First-principles data

BaSnSb2O8 (C2/m) | r²SCAN | ⟨dNN⟩ (Ba site, 6-fold coordination) 2.791 Å
dibarium diphosphate (C2/m) | r²SCAN | ⟨dNN⟩ (Ba site, 6-fold coordination) 2.680 Å